{"formula": "bare (0001) β-Si3N4", "case": "C atom (bonded to 3 H and C; C-C 1.48 Å) of intact adsorbed acetylacetone (enol), coverage 0.67 per nm²", "xc": "r2SCAN on r2SCAN+rVV10 geometries", "remark": "the surface is metastable, as it has a lower form; at best metastable, as a reacted form is lower", "Bader charge of C (ground state) [e]": 0.01, "Bader charge of C (with the core hole, counting its charge) [e]": -1.16, "adsorbate's gain of Bader electrons with the core hole (which overstates the charge transfer)": 0.22}
{"formula": "clean Mo(110) surface", "case": "bis(ethylcyclopentadienyl)ruthenium adsorbed on a full inhibitor layer of butanal (bound by butanal → C4H7O* + ½ H2; 5.9 per nm²), less one molecule per cell,, 1.54 nm² cell", "xc": "transition-state theory on rev-vdW-DF2//r2SCAN+rVV10", "remark": "not checked against measurements; with estimated vibrations", "log10 of the rate constant of molecular desorption in s⁻¹ (150 °C)": 12.3}
{"formula": "dissociation of NiOF into NiO and F in the gas phase", "xc": "CCSD(T)//ωB97X-D3(BJ)", "remark": "not checked against measurements; some of this molecule's thresholds have a large triples correction", "bond dissociation energy at 0 K [eV]": 4.57}
{"formula": "gas-phase dissociation In(dmae) → In + dmae", "case": "dmae: 2-dimethylaminoethoxo", "xc": "PBE0-D3(BJ)//ωB97X-D3(BJ)", "remark": "not checked against measurements", "bond dissociation energy at 0 K [eV]": 3.58}